Simulation summary

the reaction Rh(hfac)(CO)2* → Rh(CO)2* + hfac* on Rh(211) precovered with 11.2 B per nm² (1.78 nm² cell, hfac: hexafluoroacetylacetonate) was studied in r2SCAN+rVV10//rev-vdW-DF2 (remark: the same calculation in rev-vdW-DF2 missed its lab check on clean surfaces' barriers; the surface itself rearranges; DFT didn't follow the whole path; the slab's lower magnetic state isn't used; it binds differently on the clean surface; the clean surface's value is doubtful), where its ΔE_TS relative to the clean surface (gas-phase reference for both) equals 1.00 eV.